Calculated properties

LaTi₂FeO₆ in #146
functional: PBEsol
density of states within about 0.2 eV of the Fermi level: 0.613 states/eV per atom
spin polarisation near the Fermi level: -87.90 %
largest spin moment on one atom: 3.408 μB

Y3PtCd2 in P-3m1
functional: PBEsol
energy of formation: -0.6 eV/atom

Cd₅OTe₄ in #119
functional: MACE-MPA-0 (machine-learned potential)
lowest optical phonon at the zone centre (negative if imaginary): 25.30 cm⁻¹

TaVW2 in Fm-3m
functional: HSE06
volume: 16 Å³/atom

Ni₃AuSn₃ in #8
functional: HSE06
density of states within about 0.2 eV of the Fermi level: 0.347 states/eV per atom

mercury selenide in #154, +2.4% [1-100] uniaxial strain
functional: HSE06
computed smallest direct gap: 2.139 eV
measured: unstrained HgSe (F-43m): band gap = 0.0 eV (zero-gap material)

B4NPSb2 in R3m
functional: PET-MAD-S 1.6 (machine-learned potential)
remark: without LO-TO splitting
top optical phonon: 958 cm-1

Pt₂TeSe₆ in #162
functional: optB88-vdW
remark: doubtful: it relaxed to a cell whose proportions differ from the given one's by over 8%
elastic constant C44: 15.08 GPa
Poisson's ratio (Hill average): 0.281
longitudinal speed of sound in a polycrystal: 2.699 km/s
transverse speed of sound in a polycrystal: 1.491 km/s
elastic Debye temperature: 171.2 K

Ta6W in C2/m, +1.5% biaxial strain in the (010) plane
functional: r²SCAN
longest distance from W to its first shell of neighbours: 2.811 Å
strain normal to the (010) plane: -1.674 %

CdZn₅S₄Te₂ in #146
functional: r²SCAN
elastic constant C13: 37.19 GPa
elastic constant C33: 123.5 GPa
elastic constant C44: 23.10 GPa
Poisson's ratio (Hill average): 0.308
longitudinal speed of sound in a polycrystal: 4.554 km/s
transverse speed of sound in a polycrystal: 2.400 km/s

Pr₂Zr₂O₅S₂ in #139, +1.5% isotropic strain within the (001) plane
functional: HSE06
largest spin moment on one atom: 1.904 μB

Nb₅Ir₇ in #25, -2.4% [010] uniaxial strain
functional: PBEsol
volume: 15 Å³/atom

In₂CrO₆ in #121
functional: MACE-MPA-0 (machine-learned potential)
lowest optical phonon at the zone centre (negative if imaginary): 70.37 cm⁻¹

Ca3MgMo4O16 in C2, +3% shear strain between [001] and [010]
functional: TASK
computed smallest direct gap: 3.559 eV

ordered Mo₀.₅W₀.₅Pt₂ in #12, +1.6% isotropic strain within the (100) plane
functional: PET-MAD-S 1.6 (machine-learned potential)
volume: 15 Å³/atom

Sc₂NaAgTe₄ in #46
functional: HSE06
density: 5.474 g/cm³
mean distance to the nearest neighbour: 2.854 Å
lattice constant a: 10.04 Å
lattice constant b: 10.33 Å
lattice constant c: 8.550 Å
mean distance from the Na site to its 4 nearest neighbours: 2.970 Å